Formula	Symmetry	Case	Functional	Near-Fermi-level density of states (DOS, window half-width ≈ 0.4 eV) [states/eV per atom]
ZrPt<sub>12</sub>In<sub>3</sub>	P4/mmm, No. 123	aluminum incorporated on the indium sublattice (site 2 of 2), site fraction 1/6	GGA-PBEsol	0.567